DFT-r2SCAN gives Al3Co8Mn5 (#12) (remark: the magnetic order is undecided) a maximum on-site magnetic moment of 3.23 Bohr magnetons, a μ_0M_s of 0.00 T, a magnitude of the spin polarization at the Fermi level of 0.0 % and an energy advantage of parallel spin alignment over the best alternative arrangement of -2 meV per magnetic atom.